Simulation summary

triclinic C12H8BrClN2O4 (P-1) by r2SCAN+rVV10 shifted to the HSE06 gap → refractive index at 589 nm (at 38° from a) 1.52, refractive index at 589 nm (at 41° from b) 1.97, refractive index at 589 nm (at 26° from c) 2.08
KLiP2O6 (C2/c) by r2SCAN → formation energy -2.46 eV per atom